Within r²SCAN, BaCu2Sn2 in C2/m is found to have a Fermi-level density of states of 0.41 per eV per atom.